- a shorted capacitor of wurtzite ZnO (0001) between Ta(110) electrodes, 8 cation planes thick, bcc Ta strained to fit the film, single domain, planes counted from the interface that the polarization points away from: r2SCAN+rVV10 (remark: not checked against measurements; an electrode reconstructed; an interface reacted) mean net Bader charge on the cations of cation layer 7 1.02 e, mean net Bader charge on the cations of cation layer 8 0.26 e
- short-circuited metal-ferroelectric-metal capacitor with (001)-oriented Pca21 ZrO2 and IrAl(110) electrodes, 8 cation planes thick, CsCl-type IrAl strained to fit the film, abrupt single-domain model, polarization counted from cubic fluorite, polarized from bottom to top, with one O moved from the film's outermost layer into the electrode at the top interface, one per 80 Å², neutral cell, planes counted from the interface that the polarization points away from: r2SCAN+rVV10 (remark: not checked against measurements) mean net Bader charge on the cations of cation layer 7 2.67 e, mean net Bader charge on the cations of cation layer 8 2.39 e
- a shorted capacitor of wurtzite Zn0.67Mg0.33O (0001) between Hf(0001) electrodes, 8 cation planes thick, ordered alloy with zigzag chains of the rarer cation, hcp Hf strained to fit the film, single domain, planes counted from the interface that the polarization points away from: r2SCAN+rVV10 (remark: not checked against measurements; an interface reacted) mean net Bader charge on the cations of cation layer 7 0.90 e, mean net Bader charge on the cations of cation layer 8 0.05 e
- wurtzite Zn0.67Mg0.33O(0001) film sandwiched between Rh-terminated RhAl(001) electrodes under short-circuit conditions, 8 cation planes thick, ordered alloy with zigzag chains of the rarer cation, CsCl-type RhAl strained to fit the film, abrupt single-domain model, planes numbered from the interface P points away from: r2SCAN+rVV10 (remark: not checked against measurements; the electrode is strained by up to 5.8%) mean net Bader charge on the cations of cation layer 7 1.40 e, mean net Bader charge on the cations of cation layer 8 1.24 e